Task: estimate the DFT-PBEsol result for TaWB (P4/mbm).
Answer: bulk modulus 297 GPa

Q: What does DFT-PBEsol give for Hf2C3 (Cmcm)?
A: The density of states within about 0.2 eV of the Fermi level is 0.188 states/eV per atom.

Q: What does DFT-HSE06 give for Ag6AsPS8 (Pm) (constrained to the Ag6AsPSe8 lattice)?
A: The calculated band gap is 1.6 eV.

Q: What does DFT-r2SCAN give for orthorhombic OsB2 (Pmmn)?
A: The density of states within about 0.2 eV of the Fermi level is 0.185 states/eV per atom.

Task: estimate the DFT-r2SCAN result for Cu4SiGeS6 (P1).
Answer: electron effective mass 0.23 electron masses

Q: What does rev-vdW-DF2 give for Sn5Se7 (P-3m1)?
A: The density of states within about 0.4 eV of the Fermi level is 0.466 states/eV per atom.

Q: What does DFT-HSE06 give for Ba3Tb2O5Cl2 (I4/mmm)?
A: The largest spin moment on one atom is 5.854 μB.

Task: estimate the PBEsol+DMFT result for Mo2Si (P-31m) ((0001)-plane biaxial strain: +0.75%).
Answer: largest lasting moment of a d shell in the paramagnet 0.033 μB, largest instantaneous moment of a d shell 1.762 μB and mass enhancement of the quasiparticles 1.110